At the r²SCAN level, Al5 Cu1 Fe4 (space group P4/mmm) (remark: metallic, and in good metals electrons carry most of the heat) shows a Pugh ratio (K/G) of 1.34, a longitudinal sound velocity vL of 6.56 km/s, a vt of 4.01 km/s, an average sound velocity of 4.43 km/s, a characteristic Debye temperature Θ of 570 K and a minimal lattice thermal conductivity (k_min) of 1.5 W m⁻¹ K⁻¹.